DFT results

crystal & symmetry & theory & enthalpy of formation [eV atom⁻¹] \\
\hline
Zn$_8$ZrHf$_3$ & P3m1 & DFT (r2SCAN) & -0.30 \\
Rh$_5$Si$_3$ & Pbam & DFT (r2SCAN) & -0.78 \\
FrBCl$_4$ & Pmn2$_1$ & r²SCAN+rVV10 & -1.60 \\
Ru$_2$V$_3$ & P4/mmm & DFT (r2SCAN) & -0.32 \\
C$_{10}$H$_{16}$O$_4$ & P-1 & r²SCAN+rVV10 & -0.36 \\
NaAlBr4 & Pnma & r²SCAN+rVV10 & -1.47 \\
Na3Sr3AlSb4 & P63mc & r²SCAN+rVV10 & -0.92 \\
C$_8$H$_{10}$O$_8$P$_2$U & P2$_1$/c & r²SCAN+rVV10 & -1.06 \\